Calculated properties

Zr4Ag3Pd5Sn4 [P-43m]; MS2 (remark: doubtful: it includes the strain energy of another functional's geometry); energy of formation -0.6 eV/atom
orthorhombic TaV<sub>3</sub>Ni<sub>4</sub> [Pmm2, orthorhombic]; PET-OMat-S (machine-learned potential); energy of formation -0.2 eV/atom
Lu3Zn4Si2 [P-62m]; r2SCAN meta-GGA; energy of formation -0.6 eV/atom
hexagonal Co<sub>6</sub>BGa<sub>2</sub> [P-62m, hexagonal], ferromagnetic order; DFT (PBEsol); energy of formation -0.1 eV/atom
cubic ScPtCuGa [F-43m, cubic]; DFT (PBEsol); energy of formation -0.7 eV/atom
trigonal Zr<sub>2</sub>PtS<sub>6</sub> [P-3m1, trigonal]; DFT-LDA (remark: doubtful: it includes the strain energy of another functional's geometry); energy of formation -1.3 eV/atom
trigonal Mo<sub>2</sub>Ta<sub>2</sub>S<sub>3</sub>Te<sub>5</sub> [P3m1, trigonal]; DFT-LDA (remark: doubtful: it includes the strain energy of another functional's geometry); energy of formation -0.5 eV/atom
SnSeTe, sheet; SCAN (remark: doubtful: it includes the strain energy of another functional's geometry); energy of formation -0.1 eV/atom
Cs2IrCl2Br4 [I4/mmm]; BLYP (remark: doubtful: it includes the strain energy of another functional's geometry); energy of formation -1.3 eV/atom
C12H8AgN5O3 [C2]; r2SCAN meta-GGA (remark: doubtful: it includes the strain energy of another functional's geometry); energy of formation 0.0 eV/atom
hexagonal HfZr<sub>3</sub>P<sub>4</sub> [P-6m2, hexagonal], P-6m2 ordering, 20% unlike pairs; PET-OMat-S (machine-learned potential); energy of formation -1.4 eV/atom
monoclinic LaLuO<sub>3</sub> [P2/c, monoclinic]; r2SCAN meta-GGA (remark: doubtful: it includes the strain energy of another functional's geometry); energy of formation -3.8 eV/atom
trigonal CaB<sub>2</sub>O<sub>3</sub>F<sub>2</sub> [P31m, trigonal]; HSE06 hybrid DFT; energy of formation -3.1 eV/atom
triclinic Zn<sub>2</sub>In<sub>2</sub>GaGe [P-1, triclinic], P-1 ordering, 33% unlike pairs; PET-OMAD-S (machine-learned potential); energy of formation 0.1 eV/atom
hexagonal Ag<sub>2</sub>Ge<sub>3</sub> [P6<sub>3</sub>/mmc, hexagonal]; DFT (PBEsol); energy of formation 0.2 eV/atom
HfPt2S6 [C2/m]; rev-vdW-DF2; energy of formation -0.8 eV/atom
orthorhombic Ti<sub>3</sub>Pd<sub>3</sub>Ge<sub>2</sub>Si [Imm2, orthorhombic]; r2SCAN meta-GGA; energy of formation -0.7 eV/atom
cubic Au<sub>7</sub>Si [Fm-3m, cubic]; DFT (PBEsol); energy of formation 0.1 eV/atom
hexagonal MgCdZnS<sub>3</sub> [P6<sub>3</sub>mc, hexagonal]; r2SCAN meta-GGA; energy of formation -1.1 eV/atom
monoclinic YNi<sub>7</sub>Al<sub>4</sub> [Pm, monoclinic]; r2SCAN meta-GGA; energy of formation -0.5 eV/atom
orthorhombic Sc<sub>4</sub>SiSe<sub>3</sub> [Cmmm, orthorhombic]; PET-OMat-S (machine-learned potential); energy of formation -1.4 eV/atom
tetragonal ZrTi<sub>2</sub>Mo [P4/mmm, tetragonal]; MS1; energy of formation 0.0 eV/atom
ScPtNiCu [Pmmm]; PET-OMat-S (machine-learned potential); energy of formation -0.6 eV/atom
B19 MgCd; DFT (PBEsol); energy of formation -0.1 eV/atom; vs lab value: formation enthalpy -16.7 kJ/mol for MgCd (298 K)